Task: estimate the PET-OMat-S (machine-learned potential) result for Pb4Bi [P-3m1].
Answer: mean atomic volume 32.3 Å³/atom

Q: What does DFT (r2SCAN) give for Na2YSbS4 [P2/m]?
A: The frequency of the lowest Γ-point optical mode (negative values denote imaginary frequencies) is -34.09 cm-1, the average high-frequency dielectric constant is 6.451 and the mean long-wavelength refractive index is 2.540.

Q: What does PET-OMAD-S (machine-learned potential) give for Cd3HgSe4 [I-42m]?
A: The ΔHf is -0.47 eV atom⁻¹.

Q: What does DFT (PBEsol) give for GeSi8C [R3m] (16 GPa)?
A: The D(E) averaged from about 0.2 eV below to about 0.2 eV above EF is 0.122 states/eV per atom.

Q: What does r2SCANh+SOC give for Au3AsS4 [Pmn21] (remark: doubtful)?
A: The theoretical E_gap is 0.48 eV.

Q: What does DFT (PBEsol) give for Li2BaAsP [I4mm]?
A: The mean atomic volume is 20.3 Å³/atom.

Task: estimate the r2SCAN+rVV10 result for KTaF6 [Fm-3m] (remark: doubtful).
Answer: CBM effective mass 7.49 m₀

Q: What does optPBE-vdW give for MnAl [Pm-3m] (under biaxial strain of -0.8% in the (110) plane)?
A: The frequency of the lowest Γ-point optical mode (negative values denote imaginary frequencies) is 323.2 cm-1.